compound  system  theory  remark  BE(Si 2p) − mean BE(Si 2p inside defect-free Si) [eV]
SiO2/Si(001) stack (structure 2)  Si atom (bonded to 3 O at 1.63 to 1.66 Å and 1 Si at 2.42 Å; 0.0 Å from the defect's centre; at the interface) at a Si dangling bond (backed by two O and one Si) (charge +1; at the interface) in a stack  HSE06 ΔSCF  atoms' shifts narrowly missed their lab check; one small model of the interface; the defect has rebonded away from its first site; the frozen core made Si's shifts 12% too large in test molecules  3.38